Calculated properties

| formula | symmetry | theory | result |
|---|---|---|---|
| Ru$_2$NbIn | #123 | DFT (r2SCAN) | number of 5p electrons per indium atom in filled states 2.1; centroid of the occupied In 5p PDOS (E$_F$ = 0) -4.18 eV |
| Cd$_2$SbP$_2$I | #15 | r²SCAN+rVV10 | number of 5p electrons per iodine atom in filled states 5.6; centre of gravity of the occupied I 5p states with respect to the top of the valence band -2.26 eV |